Computed values

We ran HSE06 hybrid DFT on an O vacancy with added H near the SiO$_2$/4H-SiC(11-20) interface (0.6 Å into the amorphous SiO2 from interface 1) (remark: one site in one model; the passivant doesn't stay bonded at the defect; involves a charge that breaks a bond of the interface's own; not checked against measurements) and found that its binding energy of H relative to a free H atom (positive if bound), charge state 0 before and after binding is 1.91 eV and its E$_{bind}$(H) (isolated-atom reference, exothermic positive, E$_F$ = E$_{CBM}$ of 4H-SiC) is 3.39 eV.